DFT results

compound, case, functional, smallest bond length between Cl of the adsorbate and Ru of the surface [Å]
atomic Cl adsorbed on Ru(0001) precovered with 5.9 Cl per nm², 1.02 nm² cell, rev-vdW-DF2, 2.41